YPbSnI₇ (Cm) by r2SCAN -> m_h* (harmonic average over directions) 1.602 m_0
AuCaB (P6̄m2) by LDA -> density of states N(E) averaged over approximately E_F ± 0.2 eV 0.616 states/eV per atom
YAlN2 (P3m1) by MACE-MPA-0 (machine-learned potential) -> average volume per atom 14.4 A^3/atom
WO3 (P21/c), +2.4% shear strain between [001] and [010] by PBEsol -> min. optical phonon freq. at Γ (imag. as negative) 40.24 1/cm